Calculated properties

| Compound | Symmetry | Case | Method | Calculated band gap [eV] | measured |
|---|---|---|---|---|---|
| ZnPbP2 | I-42d | - | HISS | 1.0 | - |
| Ca2LaAl9 | R-3m | - | SCAN | 0.0 | - |
| Sn4GeSe6 | C2/m | - | DFT-HSE06 | 0.0 | - |
| GeS2 | P3121 | biaxially strained by +0.75% in the (0001) plane | HISS | 3.6 | unstrained GeS2 (phase not stated): band gap 3.4 eV |
| BaPdCuGa | R3m | biaxially strained by -3% in the (0001) plane | DFT-HSE06 | 0.0 | - |
| Cu2SnCl6 | R3 | biaxially strained by -3% in the (0001) plane | r2SCAN+D3(BJ) | 1.0 | - |
| Mg9InSi2 | P4/mmm | - | DFT-PBEsol | 0.0 | - |
| Ni2CuAl | I4/mmm | biaxially strained by -1% in the (001) plane | DFT-HSE06 | 0.0 | - |
| InAl2PAs2 | I-4m2 | -1% [110] uniaxial strain | TM | 1.3 | - |
| AgCo7 | P4/mmm | - | rVV10+SOC | 0.0 | - |
| VTa4NbC6 | P-3m1 | - | WC | 0.0 | - |
| LiYPdPb | F-43m | - | DFT (LDA) | 0.4 | - |
| Bi2S3 | P21/m | lattice fixed to that of Bi2Se3 | CAM-B3LYP | 4.2 | unstrained Bi2S3 (orthorhombic, Pnma): band gap 1.25 eV |
| AgCu2Cl4 | I-4 | - | OFR2 | 0.0 | - |
| BrCl | Cm | - | DD-PBE0 | 3.6 | - |
| SrVNO2 | Ima2 | lattice fixed to that of SrNbNO2 | evGW@r2SCAN | 3.9 | - |
| K2AgRhH6 | P-3m1 | lattice fixed to that of Rb2AgRhH6 | HISS | 3.7 | - |
| MgZn3S2Te2 | R3m | - | v2-sregTM | 0.8 | - |
| ZrTa2NbB4 | Pmm2 | - | DFT-HSE06 | 0.0 | - |
| BiSbS2Te | Cm | - | r2SCAN0 | 1.4 | - |
| Pb4SeTe3 | Cmmm | - | DFT-r2SCAN | 0.8 | - |
| KInS2 | I-4m2 | - | r2SCANh | 2.7 | - |
| NbTa2VC2 | Pm | - | r2SCAN-L | 0.0 | - |
| w-BN | - | -3% [11-20] uniaxial strain | AM05 | 4.8 | unstrained BN (phase not stated): band gap 6.4 eV (300 K, indirect) |
| Au2SiS3 | Cc | - | DFT-HSE06 | 2.7 | - |
| CaOs2Al3 | P4/mmm | - | DFT-HSE06 | 0.0 | - |
| Mg2Ge3S3Se2 | R-3m | - | optB88-vdW | 0.8 | - |
| Rb2TlInO4 | P2/m | ε_biax = +2% in the (010) plane, all other strains zero | r2SCAN0 | 3.3 | - |
| SrZrN2 | R-3m | - | DFT-PBEsol | 0.2 | - |
| BaCuAgSnGe | Imm2 | - | HSEsol | 0.0 | - |
| δ-AuSn | - | +0.5% [0001] uniaxial strain | MS2 | 0.0 | unstrained AuSn (B8_1, P63/mmc): band gap 0 eV (a metal, no gap) |
| HfPt4S10 | C2/m | lattice fixed to that of HfSn4S10 | GW (G0W0 from r2SCAN) | 2.0 | - |